ordered CrP0.5As0.5 (No. 31), (100) surface plane, thickness t = 9.3 Å by PW91 (remark: doubtful) => WF 4.5 eV